## Ho5Os4Ge10 [P4/mbm]
r2SCAN results
electrons per atom (filled shells, Ho 5d): 2.1
band centre from the Fermi level (filled shells, Ho 5d): -2.86 eV
electrons per atom (filled shells, Os 5d): 7.2
band centre from the Fermi level (filled shells, Os 5d): -2.62 eV
electrons per atom (filled shells, Ge 4s): 1.4
band centre from the Fermi level (filled shells, Ge 4s): -8.93 eV

## Ca2PdZn7 [P-4m2]
r2SCAN results
electrons per atom (filled shells, Pd 4d): 9.6
band centre from the Fermi level (filled shells, Pd 4d): -3.06 eV
electrons per atom (filled shells, Zn 3d): 10
band centre from the Fermi level (filled shells, Zn 3d): -7.46 eV

## Sr₅In₂Bi₆ [#55]
r2SCAN+rVV10 results
electrons per atom (filled shells, In 5s): 1.2
band centre from the Fermi level (filled shells, In 5s): -5.61 eV
electrons per atom (filled shells, In 5p): 2.0
electrons per atom (filled shells, Bi 6s): 1.8
band centre from the Fermi level (filled shells, Bi 6s): -10.47 eV
electrons per atom (filled shells, Bi 6p): 4.2

## Nb₁₂PdIn₃ [#47]
r2SCAN results
electrons per atom (filled shells, In 5p): 2.3
band centre from the Fermi level (filled shells, In 5p): -2.67 eV

## Ag3ReBr2F6 [C2/m]
r2SCAN results
electrons per atom (filled shells, F 2p): 5.5
band centre from the valence band top (filled shells, F 2p): -5.44 eV

## NaSmGeO₄ [#62]
r2SCAN results
electrons per atom (filled shells, O 2p): 5.0
band centre from the valence band top (filled shells, O 2p): -1.56 eV

## LaNi₃PdGa [#10]
r2SCAN results
electrons per atom (filled shells, Pd 4d): 9.3
band centre from the Fermi level (filled shells, Pd 4d): -3.48 eV
electrons per atom (filled shells, Ga 4s): 1.2
band centre from the Fermi level (filled shells, Ga 4s): -7.47 eV
electrons per atom (filled shells, Ga 4p): 2.5
band centre from the Fermi level (filled shells, Ga 4p): -3.48 eV

## Ga₂Al₄O₉ [#165]
r2SCAN results
electrons per atom (filled shells, O 2p): 5.1
band centre from the valence band top (filled shells, O 2p): -2.44 eV

## Li₇Nb₈O₂₄ [#1]
r2SCAN results
electrons per atom (filled shells, Nb 4d): 2.5
band centre from the valence band top (filled shells, Nb 4d): -3.35 eV
electrons per atom (filled shells, O 2p): 4.9
band centre from the valence band top (filled shells, O 2p): -1.95 eV

## Ca2Au3In4 [Pnma]
r2SCAN results
electrons per atom (filled shells, Au 5d): 9.7
band centre from the Fermi level (filled shells, Au 5d): -5.02 eV
electrons per atom (filled shells, In 5s): 1.3
band centre from the Fermi level (filled shells, In 5s): -5.76 eV
electrons per atom (filled shells, In 5p): 2.5
band centre from the Fermi level (filled shells, In 5p): -3.12 eV

## ScRuSn [#129]
r2SCAN results
electrons per atom (filled shells, Sc 3d): 1.7
band centre from the Fermi level (filled shells, Sc 3d): -2.01 eV
electrons per atom (filled shells, Ru 4d): 7.5
band centre from the Fermi level (filled shells, Ru 4d): -2.22 eV
electrons per atom (filled shells, Sn 5s): 1.4
band centre from the Fermi level (filled shells, Sn 5s): -7.79 eV

## Fe₂CoPdN [#123]
r2SCAN results
electrons per atom (filled shells, Fe 3d): 6.5
band centre from the Fermi level (filled shells, Fe 3d): -3.48 eV
electrons per atom (filled shells, Co 3d): 7.7
band centre from the Fermi level (filled shells, Co 3d): -2.45 eV
electrons per atom (filled shells, Pd 4d): 9.4
band centre from the Fermi level (filled shells, Pd 4d): -3.43 eV

## CaAs [P63/mmc]
r2SCAN+rVV10 results
electrons per atom (filled shells, As 4s): 1.8
band centre from the Fermi level (filled shells, As 4s): -10.02 eV
electrons per atom (filled shells, As 4p): 4.4
band centre from the Fermi level (filled shells, As 4p): -1.88 eV

## K2PaTe3O12 [R-3m]
r2SCAN results
electrons per atom (filled shells, Te 5s): 0.8
band centre from the Fermi level (filled shells, Te 5s): -11.13 eV
electrons per atom (filled shells, Te 5p): 1.2
band centre from the Fermi level (filled shells, Te 5p): -7.90 eV
electrons per atom (filled shells, O 2p): 4.8
band centre from the Fermi level (filled shells, O 2p): -4.70 eV

## HfNb₃C₂As₂ [#156]
r2SCAN results
electrons per atom (filled shells, Hf 5d): 3.0
electrons per atom (filled shells, Nb 4d): 4.1
band centre from the Fermi level (filled shells, Nb 4d): -3.65 eV
electrons per atom (filled shells, C 2p): 3.2
band centre from the Fermi level (filled shells, C 2p): -4.45 eV
electrons per atom (filled shells, As 4s): 1.5

## Sn₅BiSb₄ [#139]
r2SCAN+rVV10 results
electrons per atom (filled shells, Sn 5s): 1.6
band centre from the Fermi level (filled shells, Sn 5s): -6.87 eV
electrons per atom (filled shells, Sn 5p): 2.3
band centre from the Fermi level (filled shells, Sn 5p): -3.40 eV
electrons per atom (filled shells, Bi 6s): 1.7
band centre from the Fermi level (filled shells, Bi 6s): -10.94 eV

## Sc₆IrGe₂ [#189]
r2SCAN results
electrons per atom (filled shells, Sc 3d): 1.8
band centre from the Fermi level (filled shells, Sc 3d): -1.87 eV
electrons per atom (filled shells, Ir 5d): 8.0
band centre from the Fermi level (filled shells, Ir 5d): -3.22 eV
electrons per atom (filled shells, Ge 4s): 1.5
band centre from the Fermi level (filled shells, Ge 4s): -8.74 eV

## InCr₅Se₈ [#8]
r2SCAN results
electrons per atom (filled shells, In 5s): 1.8
band centre from the valence band top (filled shells, In 5s): -3.61 eV
electrons per atom (filled shells, In 5p): 0.9
electrons per atom (filled shells, Cr 3d): 4.7
band centre from the valence band top (filled shells, Cr 3d): -2.34 eV
electrons per atom (filled shells, Se 4p): 4.6

## CuNiSe₃ [#12]
r2SCAN results
electrons per atom (filled shells, Cu 3d): 9.6
band centre from the Fermi level (filled shells, Cu 3d): -3.02 eV
electrons per atom (filled shells, Ni 3d): 8.6
band centre from the Fermi level (filled shells, Ni 3d): -2.77 eV
electrons per atom (filled shells, Se 4p): 4.4
band centre from the Fermi level (filled shells, Se 4p): -3.54 eV

## CsAgInF6 [Imma]
r2SCAN results
electrons per atom (filled shells, In 5p): 0.5
band centre from the valence band top (filled shells, In 5p): -4.02 eV
electrons per atom (filled shells, F 2p): 5.6
band centre from the valence band top (filled shells, F 2p): -3.01 eV

## Tl₂ThTeO₆ [#225]
r2SCAN results
electrons per atom (filled shells, O 2p): 4.9
band centre from the valence band top (filled shells, O 2p): -2.77 eV

## Sc4GeSiN2 [P-6m2]
r2SCAN results
electrons per atom (filled shells, Sc 3d): 1.7
band centre from the Fermi level (filled shells, Sc 3d): -2.80 eV
electrons per atom (filled shells, Ge 4s): 1.5
band centre from the Fermi level (filled shells, Ge 4s): -8.46 eV
electrons per atom (filled shells, Ge 4p): 3.0
band centre from the Fermi level (filled shells, Ge 4p): -2.61 eV

## CsZn₂CrBr₈ [#148]
r2SCAN+U+rVV10 results
electrons per atom (filled shells, Cs 5p): 6.0
band centre from the valence band top (filled shells, Cs 5p): -6.71 eV
electrons per atom (filled shells, Zn 3d): 10
band centre from the valence band top (filled shells, Zn 3d): -5.94 eV
electrons per atom (filled shells, Cr 3d): 4.5
band centre from the valence band top (filled shells, Cr 3d): -2.72 eV

## Ta₂WCo₉ [#123]
r2SCAN results
electrons per atom (filled shells, Ta 5d): 4.1
band centre from the Fermi level (filled shells, Ta 5d): -3.35 eV
electrons per atom (filled shells, W 5d): 5.0
band centre from the Fermi level (filled shells, W 5d): -3.75 eV
electrons per atom (filled shells, Co 3d): 7.9
band centre from the Fermi level (filled shells, Co 3d): -2.00 eV